Simulation summary

According to DD-r2SCAN, Hf(Ga) in cubic gallium arsenide (in its lowest form at each charge) has an E(+1/0) - E_VBM of 1.27 eV, a shift per unit pressure of the (+1/0) defect level measured from the valence band edge, ET − EV of -6 meV/GPa and a pressure dependence of the (+1/0) level depth below EC, d(EC − ET)/dP of 120 meV/GPa.

According to DFT-HSE06, Ru(Al) in ordered In₀.₅Al₀.₅P (P-4m2) (remark: less sure for a partly filled d or f shell) has an E(+1/0) - E_VBM of 0.76 eV, an E_CBM - E(+1/0) of 1.50 eV, an E(0/-1) - E_VBM of 1.34 eV and an E_CBM - E(0/-1) of 0.93 eV.

At the DD-r2SCAN level, a C(As)-Be(B) pair in cubic boron arsenide (F-43m) (in its lowest form at each charge) (remark: the pair may not be bound; not checked against measurements) shows an E(-1/-2) - E_VBM of 0.52 eV, a shift per unit pressure of the (-1/-2) defect level measured from the valence band edge, ET − EV of -1 meV/GPa and a pressure dependence of the (-1/-2) level depth below EC, d(EC − ET)/dP of -5 meV/GPa.

According to DD-RSH-CAM, Pt(Al) in ordered In₀.₂₅Al₀.₇₅P (P-43m) (an ordered alloy) (remark: spin-orbit coupling matters here, and is left out; less sure for a partly filled d or f shell) has an E(+1/0) - E_VBM of 0.75 eV, an E_CBM - E(+1/0) of 1.79 eV, an E(0/-1) - E_VBM of 1.32 eV, an E_CBM - E(0/-1) of 1.23 eV, an E(-1/-2) - E_VBM of 2.03 eV and an E_CBM - E(-1/-2) of 0.52 eV.

At the DFT-r2SCAN level, C on O's site next to interstitial Cu in alpha-quartz SiO2 (P3221) (net spin 1 μB at charge 0 and 0 μB at charge -1, in a metastable form at charge 0) (remark: this method missed its lab check) shows an E(0/-1) - E_VBM of 3.58 eV and an E_CBM - E(0/-1) of 3.03 eV.

At the DFT-r2SCAN level, a Ga(Zr)-Al(Zr) pair in baddeleyite (zirconium dioxide) (in its lowest form at each charge) (remark: its two charges lie on unlike sites or axes; not checked against measurements) shows an E(0/-2) - E_VBM of 0.85 eV, a shift per unit pressure of the (0/-2) defect level measured from the valence band edge, ET − EV of 5 meV/GPa and a pressure dependence of the (0/-2) level depth below EC, d(EC − ET)/dP of -4 meV/GPa.

According to r2SCAN with HSE06 band edges, La(C) in Si₂CN₄ (silicon carbodiimide nitride) (Aea2) (remark: less sure for a partly filled d or f shell; the carriers may be the host's own; a charge may not be stable; the host's gap may be too narrow; this method missed its lab check) has an E(-1/-2) - E_VBM of 4.54 eV and an E_CBM - E(-1/-2) of 1.23 eV.

At the DFT-HSE06 level, a V(N)-Ga(Al) pair in wurtzite aluminum nitride (P6₃mc) (net spin 0 μB at charge +1 and 1 μB at charge 0) shows an E(+1/0) - E_VBM of 4.07 eV and an E_CBM - E(+1/0) of 1.53 eV.